- Si(111)-H (one H per top Si atom) with F substituted for H at 7.8 nm⁻², one impact of a neutral 25 eV Ar atom, straight down the normal, aimed 1.72 Å off the F atom sitting 1.6 Å above the top and 1.72 Å off the Si atom at the top, slab at 0 K: r2SCAN molecular dynamics (remark: not checked against measurements; the slab is thin for this impact; one trajectory, not a mean) kinetic energy of the reflected Ar 1.41 eV, share of its energy that the reflected Ar keeps 5.6 %, exit angle of the reflected Ar (from the normal) 22 degrees, scattering angle of the reflected Ar (from its incident direction) 158 degrees